First-principles data

Zr2Ta4Ge5 (space group Ibam), no spin / r²SCAN / enthalpy of formation: -0.58 eV/atom
Pb3S (space group C2/m) / r2SCAN+rVV10 / enthalpy of formation: -0.30 eV/atom